DFT results

Within transition-state theory on r2SCAN+rVV10, the reaction Si-C + HF → Si-F + H-C of one molecule with one Si-C bond in a-SiCN:H with 39 at.% H (modeled as Si36N22C28H54) (representative scissile bond of 1.89 Å, attacked Si center bearing 3 N and 1 C, departing C bearing 2 H and 2 Si, angled 107°, 110° and 115° from that bond) (remark: not checked against measurements; the glass is a bond-switching model; may be several orders of magnitude too high; no tunnelling or back reaction) is found to have a log10 of the rate constant in s⁻¹ (once the molecule is beside the bond, 25 °C) of -21.5 and a log10 of the rate per bond in s⁻¹ (in equilibrium with the gas at 1 bar, 25 °C) of -22.5.

Lu5Ge3C [P63/mcm] (relaxed using the r2SCAN functional) was studied in DFT (r2SCAN), where its mean Fermi velocity equals 2.77 ×10⁵ m/s.

Within PBEsol on HSE06 geometries, a nearest-neighbor Ge_Si–V_C pair in 4H-SiC [P63mc] (4H polytype, charge -1, spin 1/2, on the hexagonal site of C and the hexagonal site of Si, about C1 symmetry, nucleus: Si with 3 C at 1.89 to 2.00 Å and 1 Si at 2.56 Å, 3.07 Å from the atom with the most spin) is found to have a net spin on the atom (in its Voronoi cell) of 0.074 electrons.

Bi5 cluster on H-terminated Si(111) (one H per top Si atom) (minimum-energy piled-up or vertical arrangement) was studied in r2SCAN+rVV10, where its shortest Bi-Bi distance within the cluster equals 2.96 Å, its shortest distance to a surface H atom equals 3.07 Å, its net Bader charge on the cluster equals 0.12 e, its net Hirshfeld spin moment on the cluster equals 0.9 μB and its adhesion energy against the free cluster frozen in this shape (positive if bound) equals 0.59 eV.

Within ωB97X-D3(BJ), gaseous BMe2Cl⁺ (doublet, cation of: chlorodimethylborane) is found to have a B-C distance (center to ligand) of 1.638 Å, a B-Cl distance of 1.665 Å, a C-B-C angle of 106 degrees and a C-B-Cl angle of 127 degrees.

the clean (110) surface of GaAs following HF adsorption to a coverage of 8.9 molecules/nm² (1.35 nm² surface cell) was studied in r2SCAN+rVV10 (remark: this method missed its lab check on level shifts), where its highest occupied level of the slab's upper half (relative to vacuum) equals -6.20 eV and its lowest unoccupied level of the slab's upper half (relative to vacuum) equals -4.63 eV.

Within PBEsol ΔSCF on r2SCAN+rVV10 geometries, a surface Si atom (bonded to 3 O, and to C of the adsorbate; 1.3 Å below the adsorbate-free surface's top heavy atom) beside reacted CO (inserted into a surface Si-O bond) on dehydrated amorphous SiO2 with strained, exposed Si sites and 1.4 free OH/nm² (0.69 nm⁻² coverage) (remark: its lab check passed, but had no case like this; one small patch, and a learned potential made the glass; the surface is metastable, as it has a lower form; other products may be lower) is found to have a core-level Si 2p3/2 binding energy (from the vacuum level of the adsorbate-free surface, calibrated to one measured line) of 108.59 eV and a core-level Si 2p3/2 binding-energy shift (relative to the substrate's own line) of 0.02 eV.

Within DFT (PBEsol), Ca–Si vacancy pair in CaSi2 [R-3m] (remark: not checked against measurements) is found to have a binding energy (positive if they attract) (Si vacancy and Ca vacancy) of -0.17 eV.

Within RPBE//rev-vdW-DF2, the reaction Ru(C6H6)(chd)* → Ru(cyclo[CCHCHCHCHCH])(chd)* + H* on Ru(10-11) (chd: 1,3-cyclohexadiene) (remark: this method puts whole depositions too far uphill) is found to have a reaction energy (each species adsorbed separately) of -2.12 eV.

the gas-phase dissociation FeCp(OH) → FeCp + OH was studied in r2SCAN-D4//ωB97X-D3(BJ) (remark: not checked against measurements; a ground state's spin is unsure), where its bond dissociation energy at 0 K equals 4.45 eV.

Within DFT (r2SCAN), the bcc Mo(110) / Al-terminated θ-CuAl2(110) junction (listed from the bottom up, matched at 11:4 surface cells, strained by up to 2.6%, each crystal's close-packed rows turned from the last one's by 13°) (remark: an idealized interface; a lower structure may exist) is found to have an interlayer spacing (between the lower Mo and the upper CuAl2) of 2.16 Å, a shortest Mo-Al distance (between the lower Mo and the upper CuAl2) of 2.58 Å and a shortest Mo-Cu distance (between the lower Mo and the upper CuAl2) of 2.56 Å.

Sc-substituted wurtzite GaN (33.3% cation-site substitution) ((0001) thin film, in-plane biaxial strain +2%, one Ga32Sc16N48 quasirandom supercell, homogeneous ferroelectric switching along the path through the planar h-BN-like configuration) was studied in DFT (r2SCAN) (remark: not checked against measurements), where its switching barrier equals 226.0 meV per formula unit and its energy of the reversed state relative to the start, with the dopants left in place equals 0.7 meV per formula unit.